First-principles data

* AlN:Ca,Ti (16.7 and 16.7 cat%, respectively), layered hexagonal structure with the layers fixed flat, σ = 0, single SQS configuration, Al32Ca8Ti8N48: r2SCAN+rVV10 (remark: not checked against measurements) relative energy with respect to the wurtzite phase 167.5 meV per formula unit
* AlN, layered hexagonal, buckling suppressed by constraint, Sc dopant on 50% of cation sites, σ = 0, single SQS configuration, Al24Sc24N48: HSE06 on r2SCAN+rVV10 geometries (remark: not checked against measurements) relative energy with respect to the wurtzite phase 12.0 meV per formula unit